Calculated properties

| formula | space group | system | functional | remark | electron affinity [eV] |
|---|---|---|---|---|---|
| SrZnBiH(11-20) surface | P3m1, #156 | 11.2 Å slab | r2SCAN+D4 | - | 2.97 |
| Ga3NPAs(010) surface | Imm2, #44 | 7.4 Å slab | r²SCAN | - | 4.52 |
| Mn4CuS8(001) surface | F-43m, #216 | 9.2 Å slab | PBEsol | not the ground state; doubtful | 5.39 |
| YInI6 | C2 | sheet, 2 layers | r2SCAN+D3(BJ) | - | 4.64 |
| CaO4Cl2 | Ccce, #68 | atomically thin sheet, number of layers: 2 | LDA | - | 2.03 |
| Ag2GaBS4(100) surface | I-4, #82 | 8.2 Å slab | PBEsol | - | 4.17 |
| KAgF6 | R-3m | (11-20) surface, 7.7 Å film | r²SCAN | - | 8.24 |
| InHBr(001) surface | C2/m, #12 | 8.9 Å slab | HSE06 | - | 2.49 |